PET-OMAD-S+D3(BJ) (machine-learned potential) run on ε-InSe (No. 187), freestanding sheet, 1-layer finished: ΔEf = -0.32 eV atom⁻¹
PBEsol+D3 run on Cd6S5Se (P3m1) (remark: doubtful: it includes the strain energy of another functional's geometry) finished: ΔEf = -0.67 eV atom⁻¹
DFT-r2SCAN run on Mo3TiN2 (No. 44) (remark: doubtful: it includes the strain energy of another functional's geometry) finished: ΔEf = -0.66 eV atom⁻¹
WC run on Cs4NF (No. 12) (remark: doubtful: it includes the strain energy of another functional's geometry) finished: ΔEf = -0.84 eV atom⁻¹
DFT-PBE run on Ti2SiGe (No. 12) finished: ΔEf = -0.50 eV atom⁻¹
DFT-PBE run on B4N3P (No. 8) finished: ΔEf = -0.58 eV atom⁻¹
r²SCAN+D3(BJ) run on Ti4N4Cl3Br (No. 42) finished: ΔEf = -1.82 eV atom⁻¹
DFT (LDA) run on SnZr2GeO8 (No. 71) finished: ΔEf = -2.89 eV atom⁻¹
DFT-PBE run on SnPbSTe (No. 160) (remark: doubtful: it includes the strain energy of another functional's geometry) finished: ΔEf = -0.37 eV atom⁻¹
PET-OMat-S (machine-learned potential) run on Sn2Ge2S4Te3Se, freestanding sheet finished: ΔEf = -0.11 eV atom⁻¹
DFT (LDA) run on BaGe3 (No. 166) (remark: doubtful: it includes the strain energy of another functional's geometry) finished: ΔEf = -0.33 eV atom⁻¹
DFT (LDA) run on PbGeSe2 (No. 11) finished: ΔEf = -0.33 eV atom⁻¹
MACE-MPA-0 (machine-learned potential) run on Ge4Te3S (No. 160) finished: ΔEf = -0.14 eV atom⁻¹
DFT-PBEsol run on Hf2SeS3 (No. 164) (remark: doubtful: it includes the strain energy of another functional's geometry) finished: ΔEf = -1.53 eV atom⁻¹
PET-MAD-S 1.6 (machine-learned potential) run on orthorhombic GeSe (remark: doubtful: it includes the strain energy of another functional's geometry) finished: ΔEf = -0.18 eV atom⁻¹ [observed: formation enthalpy = -50.3 kJ/mol, or -0.261 eV/atom (298.15 K, fluorine combustion calorimetry)]
DFT-r2SCAN run on Cr2AgK3O8 (No. 164) (remark: doubtful: it includes the strain energy of another functional's geometry) finished: ΔEf = -1.88 eV atom⁻¹